Simulation summary

With HSE06+rVV10 on r2SCAN+rVV10 geometries, we obtain for a single Pb adatom on freestanding 1H-MoS2 monolayer with a vertical O_S + O_S substitutional pair (where it lands, in a periodic sheet of 81 atoms) a HOMO level, with the atom-side vacuum level as zero of -4.47 eV and a LUMO energy relative to the vacuum level on the atom's side of -4.12 eV.